Computed values

1. zirconium disulfide, nanosheet: LDA computed smallest direct gap 1.531 eV
2. YSc4In3N8 in #6, +2% biaxial strain parallel to (001): revPBE computed smallest direct gap 1.128 eV
3. Mg3ZnS4 in Pm-3m, -1.5% biaxial strain in the (001) plane: r2SCAN0 (remark: doubtful: the step to a band edge, which was taken from another method's bands, may not hold here) computed smallest direct gap 2.409 eV
4. InPb2VO6 in Amm2: PBEsol computed smallest direct gap 2.320 eV